| formula | symmetry | system | theory | result |
|---|---|---|---|---|
| MgCd2ZnO4 | R3m | +5.4% shear strain between [0001] and [11-20] | LDA | strain energy Es 1.882 meV per atom; τ_shear 0.823 GPa |
| CsTlCu2Br3Cl | No. 1 | (001) plane strained biaxially by -2.4% | r2SCAN | strain energy Es 2.380 meV per atom; half-trace of the in-plane stress tensor (compression negative) -0.490 GPa |
| Sn3Pt2S8Se2 | No. 156 | -1.5% strain applied along the [11-20] axis | optB86b-vdW | strain energy Es 1.932 meV per atom; σ (uniaxial, tension positive) -1.879 GPa |
| BeTe | No. 216 | ε_biax = +2.4% in the (110) plane, all other strains zero | vdW-DF3-opt1 | strain energy Es 10.81 meV per atom; half-trace of the in-plane stress tensor (compression negative) 3.272 GPa |
| BaCaZnBi2 | No. 36 | (001) plane strained biaxially by +1.5% | vdW-DF3-opt2 | strain energy Es 3.171 meV per atom; half-trace of the in-plane stress tensor (compression negative) 1.261 GPa |
| Sn4STe3 | No. 166 | +1% strain applied along the [11-20] axis | PBEsol | strain energy Es 0.488 meV per atom; σ (uniaxial, tension positive) 0.540 GPa |
| Ge2Si | No. 119 | shear strain of +3% between the [001] and [110] directions | GFN1-xTB (tight binding) | strain energy Es 3.004 meV per atom; τ_shear 1.358 GPa |
| InAl3P2As2 | No. 160 | ε_biax = +2% in the (0001) plane, all other strains zero | r2SCAN | strain energy Es 10.45 meV per atom; half-trace of the in-plane stress tensor (compression negative) 3.490 GPa |